Calculated properties

Q: What does r²SCAN+rVV10 give for NaF (100) on MoSe2 (0001)?
A: The ideal work of separation (W_sep) is 0.245 J/m2, the minimum interfacial distance is 3.15 Å and the potential step due to the interface dipole is -0.112 eV.

Q: What does r²SCAN+rVV10 give for P63/mmc BaAgSb(10-10) on R-3m NaHoS2(0001)?
A: The ideal work of separation (W_sep) is 0.492 J/m2, the minimum interfacial distance is 2.62 Å and the potential step due to the interface dipole is 1.74 eV.

Q: What does r²SCAN+rVV10 give for Pd (111) on Cr2O3 (0001) (remark: this method failed a lab check: work of separation)?
A: The ideal work of separation (W_sep) is 1.81 J/m2.

Task: estimate the r²SCAN+rVV10 result for Pm-3m FeCo(110) on Pnma Sb2Se3(100) (remark: this method failed a lab check: work of separation).
Answer: ideal work of separation (W_sep) 1.53 J/m2

Task: estimate the r²SCAN+rVV10 result for NbTe4 (111) on rhombohedral MoS2 (0001) (remark: this method failed a lab check: work of separation).
Answer: ideal work of separation (W_sep) 0.229 J/m2

Task: estimate the r²SCAN+rVV10 result for W(110) on Mg-ended KMgF3(001) (cubic perovskite structure) (remark: this method failed a lab check: a work of adhesion's change between two substrates).
Answer: separation work 0.570 J/m2, effective work of adhesion min(W_sep, 2γ_metal) 0.571 J/m2 and θ_c 149 °

Task: estimate the r²SCAN+rVV10 result for Sr2B2O5 (001) on CuGaSe2 (110).
Answer: ideal work of separation (W_sep) 0.978 J/m2, minimum interfacial distance 1.93 Å and potential step due to the interface dipole -2.85 eV

Task: estimate the r²SCAN+rVV10 result for Fe (100) on TiC (100).
Answer: ideal work of separation (W_sep) 3.14 J/m2, minimum interfacial distance 2.01 Å and ΔΦ (Fe relative to TiC) -0.581 eV

Q: What does r²SCAN+rVV10 give for PtGe (001) on trigonal Si3N4 (10-10) (remark: this method failed a lab check: work of separation)?
A: The ideal work of separation (W_sep) is 2.21 J/m2.

Task: estimate the r²SCAN+rVV10 result for Ru (10-11) on Cu (110), coincidence cell 4.
Answer: ideal work of separation (W_sep) 3.81 J/m2, minimum interfacial distance 2.34 Å and ΔΦ (Ru relative to Cu) 0.457 eV

Task: estimate the r²SCAN+rVV10 result for LaGaO3 (100) on LaRhO3 (100).
Answer: ideal work of separation (W_sep) 3.32 J/m2, minimum interfacial distance 1.99 Å and potential step due to the interface dipole 0.394 eV

Task: estimate the r²SCAN+rVV10 result for Ni2In3 (01-11) on TeO2 (101) (remark: this method failed a lab check: work of separation).
Answer: ideal work of separation (W_sep) 0.922 J/m2

Q: What does r²SCAN+rVV10 give for Ta3Al2C (110) on K2PdCl6 (110) (remark: this method failed a lab check: work of separation)?
A: The ideal work of separation (W_sep) is 2.05 J/m2.

Task: estimate the r²SCAN+rVV10 result for hexagonal C (0001) on SrGeTeO6 (0001), coincidence cell 3 (remark: this method failed a lab check: work of separation).
Answer: ideal work of separation (W_sep) 0.362 J/m2

Task: estimate the r²SCAN+rVV10 result for I4/mmm VNi3(001) on Pm-3m NbRh3(100).
Answer: ideal work of separation (W_sep) 5.13 J/m2, minimum interfacial distance 2.36 Å and ΔΦ (VNi3 relative to NbRh3) -0.124 eV

Q: What does r²SCAN+rVV10 give for the BeAl2O4 (100) (olivine structure)/Ni (111) interface (remark: this method failed a lab check: a work of adhesion's change between two substrates)?
A: The separation work is 1.83 J/m2, the effective work of adhesion min(W_sep, 2γ_metal) is 1.83 J/m2 and the θ_c is 105 °.

Task: estimate the r²SCAN+rVV10 result for ZrRu (110) on YScO3 (001) (remark: this method failed a lab check: work of separation).
Answer: ideal work of separation (W_sep) 2.59 J/m2

Task: estimate the r²SCAN+rVV10 result for hexagonal BN (0001) on CaUO4 (01-12).
Answer: ideal work of separation (W_sep) 0.377 J/m2, minimum interfacial distance 1.54 Å and potential step due to the interface dipole 0.659 eV

Task: estimate the r²SCAN+rVV10 result for NaBr (100) on AlP (110).
Answer: ideal work of separation (W_sep) 0.259 J/m2, minimum interfacial distance 2.53 Å and potential step due to the interface dipole -1.66 eV

Task: estimate the r²SCAN+rVV10 result for hexagonal CdSe (11-20) on LuTaO4 (010).
Answer: ideal work of separation (W_sep) 0.459 J/m2, minimum interfacial distance 2.40 Å and potential step due to the interface dipole -0.0254 eV

Q: What does r²SCAN+rVV10 give for MgPd (110) on TiN (100)?
A: The ideal work of separation (W_sep) is 1.54 J/m2, the minimum interfacial distance is 2.37 Å and the ΔΦ (MgPd relative to TiN) is 1.40 eV.

Q: What does r²SCAN+rVV10 give for P21/c Pb2O3(100) on Pnma CaTiO3(001)?
A: The ideal work of separation (W_sep) is 0.737 J/m2, the minimum interfacial distance is 2.32 Å and the potential step due to the interface dipole is 0.177 eV.

Task: estimate the r²SCAN+rVV10 result for Li (100) on NbSi2 (0001).
Answer: ideal work of separation (W_sep) 1.81 J/m2, minimum interfacial distance 2.41 Å and ΔΦ (Li relative to NbSi2) -0.987 eV

Task: estimate the r²SCAN+rVV10 result for InS (010) on InGaSb2 (100) [zincblende (110)], coincidence cell 2.
Answer: ideal work of separation (W_sep) 0.731 J/m2, minimum interfacial distance 2.36 Å and potential step due to the interface dipole 1.16 eV